r2SCAN predicts that Zr3SiC (Cmcm) has a mean atomic volume of 17 Å3/atom.